{"compound": "dissociative ionization of gas-phase SiHI by electron impact to give SiH⁺ + I + 2e⁻", "method": "CCSD(T)//ωB97X-D3(BJ)", "remark": "not checked against measurements", "thermochemical threshold at 0 K [eV]": 10.86}
{"compound": "gas-phase dissociative ionization e⁻ + MgCl(OiPr) → MgCl⁺ + OiPr + 2 e⁻", "method": "PBE0-D3(BJ)//ωB97X-D3(BJ)", "remark": "not checked against measurements", "thermochemical threshold at 0 K [eV]": 11.65}
{"compound": "gas-phase EI fragmentation pathway CHI2 + e⁻ → CHI + I⁺ + 2e⁻", "method": "r²SCAN-D4//ωB97X-D3(BJ)", "remark": "not checked against measurements; a ground state's spin is unsure", "thermochemical threshold at 0 K [eV]": 13.13}
{"compound": "dissociative electron attachment to gas-phase AlOCl yielding O⁻ and AlCl", "method": "B2GP-PLYP-D3(BJ)//ωB97X-D3(BJ)", "remark": "not checked against measurements", "thermochemical threshold at 0 K [eV]": 3.00}